Simulation summary

* Sr3AsClBr2 (P4/mmm), I at the Br position, 1 of 8 replaced: DFT-r2SCAN a-axis length 6.186 Å, unit-cell edge length c 6.315 Å, avg. dopant–NN distance (4 neighbors) 3.224 Å, ΔV_atom/V_atom 1.267 %
* Mg2CdS2Se (Cmc21), Au at the Mg position, 1 of 12 replaced: DFT-HSE06 a-axis length 12.32 Å, lattice parameter b 7.186 Å, unit-cell edge length c 6.696 Å, avg. dopant–NN distance (4 neighbors) 2.569 Å, ΔV_atom/V_atom 0.063 %
* Y2MnAsO8 (I-4m2): DFT-HSE06 a-axis length 7.087 Å, unit-cell edge length c 6.235 Å
* TiIrCoAl (F-43m), Ni at the Ir position, 1 of 8 replaced: DFT-r2SCAN a-axis length 5.978 Å, avg. dopant–NN distance (8 neighbors) 2.559 Å, ΔV_atom/V_atom -0.698 %
* Ca5Zn4Ga (P4/mmm): DFT-r2SCAN a-axis length 3.659 Å, unit-cell edge length c 18.23 Å, mass per unit volume 3.618 g/cm³, avg. NN distance r_NN 3.157 Å, shortest interatomic distance d_min 3.148 Å
* Ni6ZnSn (P-6m2): DFT-r2SCAN a-axis length 5.148 Å, unit-cell edge length c 4.125 Å
* Sn5Ge4Si3 (Cm), Bi at the Sn position (next to 1 Ge and 3 Sn), 1 of 15 replaced: DFT-r2SCAN a-axis length 15.78 Å, lattice parameter b 4.226 Å, unit-cell edge length c 10.15 Å, avg. dopant–NN distance (4 neighbors) 2.806 Å, ΔV_atom/V_atom 0.774 %
* Co3Pt2Al, slab model of the (110) surface, ~8 Å thick ({110} of the parent tetragonal lattice): DFT-PBEsol a-axis length 3.802 Å, lattice parameter b 10.23 Å, avg. NN distance r_NN 2.457 Å, thickness d from the bottommost to the topmost atom 6.216 Å
* HPbOI (C2/m): r²SCAN+rVV10 a-axis length 12.10 Å, lattice parameter b 4.191 Å, unit-cell edge length c 7.836 Å, mass per unit volume 6.797 g/cm³, avg. NN distance r_NN 1.838 Å, angle β between the conventional lattice vectors a and c 120.3 °; vs lab value: HPbOI (orthorhombic): density = 6.83 g/cm³ (293 K)
* PdCu5Zn6 (C2/m), Au substituting for Zn (next to 6 Cu, 2 Pd and 4 Zn), 1 in 18: DFT-PBEsol a-axis length 3.894 Å, lattice parameter b 11.69 Å, unit-cell edge length c 6.709 Å, avg. dopant–NN distance (12 neighbors) 2.691 Å, ΔV_atom/V_atom 1.066 %
* tetragonal YC2 (I4/mmm), B substituting for C, 1 in 16: DFT-r2SCAN a-axis length 3.685 Å, unit-cell edge length c 6.220 Å, mean distance between the dopant and the closest atom 1.397 Å, ΔV_atom/V_atom 1.100 %
* Al2PAs (C222), Te at the As position (site 1 of 2), 1 of 12 replaced: DFT-r2SCAN a-axis length 5.598 Å, lattice parameter b 16.73 Å, unit-cell edge length c 5.596 Å, avg. dopant–NN distance (4 neighbors) 2.684 Å, ΔV_atom/V_atom 0.736 %
* HgZn5S3Te3 (P3m1), In at the Zn position (site 1 of 5), 1 of 15 replaced: DFT-r2SCAN a-axis length 4.152 Å, unit-cell edge length c 20.47 Å, avg. dopant–NN distance (4 neighbors) 2.818 Å, ΔV_atom/V_atom 2.102 %
* Fe2AgS3 (Cmce), Cd at the Ag position, 1 of 4 replaced: DFT-r2SCAN a-axis length 10.69 Å, lattice parameter b 6.340 Å, unit-cell edge length c 12.90 Å, avg. dopant–NN distance (4 neighbors) 2.568 Å, ΔV_atom/V_atom 1.127 %
* Ga15CoN16 (Im-3m): DFT-r2SCAN a-axis length 8.405 Å
* Cu2HgSiSTe3 (Cm), Bi at the Hg position, 1 of 4 replaced: DFT-r2SCAN a-axis length 8.734 Å, lattice parameter b 8.558 Å, unit-cell edge length c 6.997 Å, avg. dopant–NN distance (4 neighbors) 2.966 Å, ΔV_atom/V_atom 1.590 %
* chalcopyrite copper indium sulfide, Ag at the In position, 1 of 8 replaced: DFT-r2SCAN a-axis length 5.506 Å, unit-cell edge length c 11.12 Å, avg. dopant–NN distance (4 neighbors) 2.498 Å, ΔV_atom/V_atom -0.665 %
* La3NOS2 (C2/m): DFT-r2SCAN a-axis length 15.88 Å, lattice parameter b 4.091 Å, unit-cell edge length c 10.06 Å
* LaCN2F (Cmcm), P substituting for N, 1 in 20: DFT-HSE06 a-axis length 3.843 Å, lattice parameter b 9.083 Å, unit-cell edge length c 7.943 Å, mean distance between the dopant and the closest atom 1.630 Å, ΔV_atom/V_atom 4.557 %
* HgCrF6 (R-3), Zn at the Hg position, 1 of 4 replaced: DFT-r2SCAN a-axis length 5.075 Å, unit-cell edge length c 14.12 Å, avg. dopant–NN distance (6 neighbors) 2.058 Å, ΔV_atom/V_atom -2.934 %
* ZrTi2N3 (P-3m1): DFT-r2SCAN a-axis length 3.081 Å, unit-cell edge length c 15.09 Å
* Ru11Rh3 (P3m1), Au at the Ru position (site 5 of 11), 9.09% Au doping: DFT-r2SCAN a-axis length 2.715 Å, unit-cell edge length c 30.35 Å, avg. dopant–NN distance (12 neighbors) 2.802 Å, ΔV_atom/V_atom 2.165 %
* Ba2Ag3GaAl4 (P-4m2), Mg at the Ag position (4-fold site), 16.7% Mg doping: DFT-r2SCAN a-axis length 4.569 Å, unit-cell edge length c 11.38 Å, avg. dopant–NN distance (4 neighbors) 2.831 Å, ΔV_atom/V_atom 1.270 %
* In3GaSe2S2 (Cm), I substituting for Se (next to 1 Ga and 2 In), 1 in 6: r²SCAN+D3(BJ) a-axis length 11.65 Å, lattice parameter b 3.975 Å, unit-cell edge length c 9.099 Å, avg. dopant–NN distance (3 neighbors) 2.990 Å, ΔV_atom/V_atom -0.150 %
* TiW (R3), Sc at the Ti position (12-fold site), 1 of 16 replaced: DFT-r2SCAN a-axis length 7.184 Å, unit-cell edge length c 8.798 Å, avg. dopant–NN distance (12 neighbors) 2.899 Å, ΔV_atom/V_atom 0.729 %
* L12 PtCu3, Ni at the Pt position, 1 of 8 replaced: DFT-r2SCAN a-axis length 3.668 Å, avg. dopant–NN distance (12 neighbors) 2.546 Å, ΔV_atom/V_atom -1.233 %
* hexagonal vanadium diboride, Hf at the vanadium position, 1 of 8 replaced: DFT-r2SCAN a-axis length 3.006 Å, unit-cell edge length c 3.085 Å, avg. dopant–NN distance (12 neighbors) 2.365 Å, ΔV_atom/V_atom 3.821 %
* lanthanum niobate (P21): DFT-HSE06 a-axis length 3.925 Å, lattice parameter b 14.68 Å, unit-cell edge length c 5.668 Å
* YZrN2 (R-3m): DFT-r2SCAN a-axis length 3.324 Å, unit-cell edge length c 16.48 Å, mass per unit volume 6.572 g/cm³, avg. NN distance r_NN 2.332 Å, shortest interatomic distance d_min 2.302 Å
* Ga4P3Sb (I-42m): DFT-r2SCAN a-axis length 5.626 Å, unit-cell edge length c 11.20 Å
* cubic perovskite BaFeO3, Cs at the Ba position, 1 of 8 replaced: DFT-r2SCAN a-axis length 3.941 Å, avg. dopant–NN distance (12 neighbors) 2.854 Å, ΔV_atom/V_atom 0.156 %
* Hf5Se4 (I4/m): DFT-r2SCAN a-axis length 10.41 Å, unit-cell edge length c 3.516 Å, mass per unit volume 10.53 g/cm³, avg. NN distance r_NN 2.754 Å, shortest interatomic distance d_min 2.736 Å